formula  space group  functional  remark  alloy formation enthalpy from the C2/m parent compounds Ti2ZrMoSe8 and Ti2ZrMoS8 [meV per atom]
MoZrTi2Se6S2  C2  HSE  doubtful: it includes the strain energy of another functional's geometry  1.384